First-principles data

Calculations on Ca₂Cu₄GeP₃ [P4̄m2, No. 115] with r²SCAN yield a plasma frequency ω_p of 3.49 eV, a Fermi velocity v_F (rms) of 4.88 ×10⁵ m/s, a resistivity–mean free path product (ρλ) of 21.3 ×10⁻¹⁶ Ω m², a ħω_p,min of 1.86 eV, a highest plasma frequency ω_p in any direction of 4.07 eV and a ρλ along the most favorable axis of 16.2 ×10⁻¹⁶ Ω m².

With r²SCAN, we obtain for Sc2ZrAuN [P4/mmm] a plasma frequency ω_p of 2.86 eV, a Fermi velocity v_F (rms) of 2.89 ×10⁵ m/s, a resistivity–mean free path product (ρλ) of 20.5 ×10⁻¹⁶ Ω m², a ħω_p,min of 2.79 eV, a highest plasma frequency ω_p in any direction of 3.01 eV and a ρλ along the most favorable axis of 20.3 ×10⁻¹⁶ Ω m².

Calculations on LaMgCo [Cmcm, No. 63] with r²SCAN yield a plasma frequency ω_p of 2.62 eV, a Fermi velocity v_F (rms) of 3.86 ×10⁵ m/s, a resistivity–mean free path product (ρλ) of 30.2 ×10⁻¹⁶ Ω m², a ħω_p,min of 1.69 eV, a highest plasma frequency ω_p in any direction of 3.01 eV and a ρλ along the most favorable axis of 23.0 ×10⁻¹⁶ Ω m².

With r²SCAN, we obtain for Ti₃Nb [I4/mmm, No. 139] a plasma frequency ω_p of 3.99 eV, a Fermi velocity v_F (rms) of 3.02 ×10⁵ m/s, a resistivity–mean free path product (ρλ) of 10.5 ×10⁻¹⁶ Ω m², a ħω_p,min of 3.89 eV, a highest plasma frequency ω_p in any direction of 4.18 eV and a ρλ along the most favorable axis of 10.4 ×10⁻¹⁶ Ω m².

Calculations on NbVCoPt [Pmmm] with r²SCAN yield a plasma frequency ω_p of 4.38 eV, a Fermi velocity v_F (rms) of 4.09 ×10⁵ m/s, a resistivity–mean free path product (ρλ) of 11.6 ×10⁻¹⁶ Ω m², a ħω_p,min of 4.17 eV, a highest plasma frequency ω_p in any direction of 4.49 eV and a ρλ along the most favorable axis of 10.2 ×10⁻¹⁶ Ω m².

With r²SCAN, we obtain for Sc3Pt2Ga9 [Immm] a plasma frequency ω_p of 3.82 eV, a Fermi velocity v_F (rms) of 5.48 ×10⁵ m/s, a resistivity–mean free path product (ρλ) of 19.9 ×10⁻¹⁶ Ω m², a ħω_p,min of 2.53 eV, a highest plasma frequency ω_p in any direction of 4.51 eV and a ρλ along the most favorable axis of 14.1 ×10⁻¹⁶ Ω m².

Calculations on Au3Zn2Al [Cmmm] with r²SCAN yield a plasma frequency ω_p of 8.28 eV, a Fermi velocity v_F (rms) of 13.9 ×10⁵ m/s, a resistivity–mean free path product (ρλ) of 10.4 ×10⁻¹⁶ Ω m², a ħω_p,min of 7.98 eV, a highest plasma frequency ω_p in any direction of 8.67 eV and a ρλ along the most favorable axis of 9.54 ×10⁻¹⁶ Ω m².

With r²SCAN, we obtain for HfTiCu [I4mm, No. 107] a plasma frequency ω_p of 3.27 eV, a Fermi velocity v_F (rms) of 3.69 ×10⁵ m/s, a resistivity–mean free path product (ρλ) of 18.7 ×10⁻¹⁶ Ω m², a ħω_p,min of 2.54 eV, a highest plasma frequency ω_p in any direction of 3.57 eV and a ρλ along the most favorable axis of 15.3 ×10⁻¹⁶ Ω m².

Calculations on Ni₇AlSn₂As₂ [I4/mmm, No. 139] with r²SCAN yield a plasma frequency ω_p of 4.17 eV, a Fermi velocity v_F (rms) of 5.05 ×10⁵ m/s, a resistivity–mean free path product (ρλ) of 15.8 ×10⁻¹⁶ Ω m², a ħω_p,min of 2.79 eV, a highest plasma frequency ω_p in any direction of 4.71 eV and a ρλ along the most favorable axis of 12.6 ×10⁻¹⁶ Ω m².

With r²SCAN, we obtain for ScAg₇ [Fm3̄m, No. 225] a plasma frequency ω_p of 4.26 eV, a Fermi velocity v_F (rms) of 6.51 ×10⁵ m/s and a resistivity–mean free path product (ρλ) of 18.4 ×10⁻¹⁶ Ω m².

With r²SCAN, we obtain for CrTa3Se6 [P6322] a plasma frequency ω_p of 1.19 eV, a Fermi velocity v_F (rms) of 1.84 ×10⁵ m/s, a resistivity–mean free path product (ρλ) of 76.0 ×10⁻¹⁶ Ω m², a ħω_p,min of 1.12 eV, a highest plasma frequency ω_p in any direction of 1.23 eV and a ρλ along the most favorable axis of 74.8 ×10⁻¹⁶ Ω m².

Calculations on ZrIr [P2₁/m, No. 11] with r²SCAN yield a plasma frequency ω_p of 4.82 eV, a Fermi velocity v_F (rms) of 5.47 ×10⁵ m/s, a resistivity–mean free path product (ρλ) of 12.1 ×10⁻¹⁶ Ω m², a ħω_p,min of 3.64 eV, a highest plasma frequency ω_p in any direction of 5.74 eV and a ρλ along the most favorable axis of 8.71 ×10⁻¹⁶ Ω m².